DFT results

At the DFT-r2SCAN level, LiNbI$_2$Cl$_6$ (#10) shows an electronic permittivity of 4.01.
According to a switching path (energies and Berry phases in r2SCAN+rVV10), K$_2$TiO$_2$F$_2$ (#42) has an ideal switching field of 3.4 MV/cm.
According to DFT-PBE, Sc$_3$ZnC$_4$ (#71) has a volume of 11.8 Å³/atom.
At the r2SCAN+rVV10 level, Pd$_4$Zn$_2$GaAl (#166) shows a volume of 14.0 Å³/atom.